Computed values

Fm-3m PtSn2(110) on Pnma Na2S5(110) by r2SCAN+rVV10 with HSE06 band edges (remark: this method failed a lab check: a barrier's change between two metals on one substrate) -> electron barrier 1.28 eV, hole barrier 1.50 eV
amorphous ZrₓSi₁₋ₓO₂ (x = 0.6)/InGaAs₂ gate stack by r2SCAN with hybrid band edges (remark: a learned potential made the glass; this method failed its lab check) -> electron barrier 3.076 eV, hole barrier 3.131 eV
Fm-3m Co2MnSi(110) on I-42m Cu2CdGeSe4(001) by r2SCAN+rVV10 -> shortest distance across 2.28 Å, interface dipole 0.10 eV
Ti/BAs (001) metal-semiconductor junction by r2SCAN -> interface energy -1.09 J/m²
cubic V₃Ge (100)/tetragonal Ba₂OTe (001) Schottky contact by r2SCAN+rVV10 with HSE06 band edges (remark: this method failed a lab check: a barrier's change between two metals on one substrate) -> electron barrier 0.22 eV, hole barrier 2.19 eV
cubic TaN (100)/hexagonal CaAgAs (10-10) stack by r2SCAN+rVV10 (remark: this method failed a lab check: work of separation) -> work of separation 1.51 J/m²
tetragonal BaSrTi₂O₆ (100) [perovskite (110)]/cubic ZnS (110) junction by r2SCAN+rVV10 with HSE06 band edges -> valence offset (film less substrate) -1.45 eV, conduction offset (film less substrate) -1.54 eV
cubic CoSi (110)/cubic pyrochlore Ca₂Ta₂O₇ (110) stack by r2SCAN+rVV10 -> shortest distance across 1.68 Å, interface dipole 1.07 eV
Ca₂N/c-BN (110) metal-semiconductor junction by r2SCAN with HSE06 band edges (remark: this method failed its lab check) -> electron barrier 2.06 eV, hole barrier 3.72 eV
Hf₂Cu/diamond (110) metal-semiconductor junction by r2SCAN -> interface energy 2.87 J/m²
orthorhombic Sb₂S₃ (100)/cubic La₂Hf₂O₇ (110) junction by r2SCAN+rVV10 with HSE06 band edges -> valence offset (film less substrate) 1.89 eV, conduction offset (film less substrate) -2.23 eV
Ir (001)/SnO₂ (100) interface by r2SCAN+rVV10 -> spacing 1.58 Å
AlAs/AlₓGa₁₋ₓAs (x = 0.5625), strained to GaAs (001) by HSE06 + SOC -> electron barrier from the first layer into the second 0.243 eV, hole barrier from the first layer into the second -0.258 eV, calculated first layer's gap 1.971 eV, calculated second layer's gap 1.956 eV
F-43m BeTe(110) on I-42d ZnSiAs2(110), fit 3 by r2SCAN+rVV10 -> work of separation 0.47 J/m², shortest distance across 2.17 Å, interface dipole -0.23 eV
tetragonal MoO₂ (100)/cubic Li₂Te (110) Schottky contact by r2SCAN+rVV10 with HSE06 band edges (remark: this method failed a lab check: a barrier's change between two metals on one substrate) -> electron barrier 1.97 eV, hole barrier 0.95 eV
Si₀.₃₇₅Ge₀.₅₉₃₇₅Sn₀.₀₃₁₂₅/Si₁₋ₓGeₓ (x = 0.4375), strained to Si₀.₅Ge₀.₅ (001) by HSE06 + SOC -> electron barrier from the first layer into the second -0.131 eV, hole barrier from the first layer into the second 0.256 eV, calculated first layer's gap 0.831 eV, calculated second layer's gap 0.955 eV
rhombohedral YOF (0001)/trigonal CaI₂ (0001) junction by r2SCAN+rVV10 with HSE06 band edges -> valence offset (film less substrate) -0.51 eV, conduction offset (film less substrate) 1.87 eV
F-43m BeS(110) on Aea2 Si2CN4(100) by r2SCAN+rVV10 with HSE06 band edges -> valence offset (film less substrate) 0.45 eV, conduction offset (film less substrate) -1.24 eV
W-doped Au at 650 K by r2SCAN -> free energy of segregation to grain boundaries -0.117 eV, segregation energy at the deepest site -0.185 eV, volume added per dissolved atom -1.040 Å³
Ti₃C₂Cl₂/1L WSSe (S side down) contact by r2SCAN+rVV10 with HSE06 band edges (remark: this method failed a lab check: a barrier's change between two contacts, against spectra) -> electron barrier 0.622 eV, hole barrier 1.308 eV
β-Al0.75In0.5Ga0.75O3/β-Al0.25In0.25Ga1.5O3 on β-Al0.25In0.25Ga1.5O3(010) by a dielectric-dependent hybrid + SOC -> electron barrier from the first layer into the second -0.011 eV, calculated first layer's gap 4.956 eV, calculated second layer's gap 4.944 eV
orthorhombic Sr₂Ta₂O₇ (010)/hexagonal InGaO₃ (11-20) stack by r2SCAN+rVV10 -> work of separation 1.03 J/m², shortest distance across 2.18 Å, interface dipole -0.28 eV
vertical PtTeS/WTeSe heterostructure of monolayers by r2SCAN+rVV10 with HSE06 band edges (remark: unreliable, as it has next to no gap) -> electron barrier from the lower sheet into the upper -1.177 eV
CoTl–amorphous HfO₂ interface by r2SCAN (remark: a learned potential made the glass) -> work function of the parted electrode 3.653 eV, unrelaxed work of separation 0.327 J/m²
crystalline Ta3MoC4 on amorphous Al2O3 by r2SCAN (remark: a learned potential made the glass) -> work function of the parted electrode 3.791 eV, unrelaxed work of separation 1.141 J/m²
Pm-3m YAg(110) on Fd-3m C(110) by r2SCAN+rVV10 with HSE06 band edges (remark: this method failed a lab check: a barrier's change between two metals on one substrate) -> electron barrier 4.19 eV, hole barrier 1.11 eV
kesterite-type Cu₂ZnGeTe₄ (100)/tetragonal Ga₂Te₅ (121) stack by r2SCAN+rVV10 -> work of separation 0.27 J/m², shortest distance across 2.50 Å, interface dipole -0.71 eV
MoSi₂/Si (001) metal-semiconductor junction, with interfacial Sb by r2SCAN with HSE06 band edges (remark: this method failed its lab check) -> electron barrier 0.48 eV, hole barrier 0.64 eV
cubic KMnF₃ (110)/orthorhombic GdScO₃ (001) junction by r2SCAN+rVV10 with HSE06 band edges (remark: 4f levels left out) -> valence offset (film less substrate) 0.09 eV, conduction offset (film less substrate) -1.12 eV
As in place of Si at the interface of TiN(111) on 4H-SiC(0001), 3.05×10¹⁴ per cm² by r2SCAN (remark: a lone dopant may differ; an idealized interface; this method failed its lab check on Si and Ge) -> energy relative to the main interface site (in place of Si, in the interior of 4H-SiC) 0.70 eV, energy relative to the main interface site (in place of Si, in the fifth atomic layer of 4H-SiC) 0.42 eV, energy relative to the main interface site (in place of Si, in the third atomic layer of 4H-SiC) 0.06 eV, energy relative to the main interface site (in place of Si, in the first atomic layer of 4H-SiC) 0.00 eV
Sr/In₂AsP (110) metal-semiconductor junction by r2SCAN with HSE06 band edges (remark: this method failed a lab check: a barrier's change between two contacts on one III–V crystal; this method failed a lab check: a barrier's change between two nitrides or other such compounds on Si or Ge) -> electron barrier 0.00 eV, hole barrier 0.75 eV
orthorhombic TiSi (110)/orthorhombic Zn₂SnO₄ (100) [spinel (110)] stack by r2SCAN+rVV10 -> shortest distance across 1.70 Å, interface dipole -0.77 eV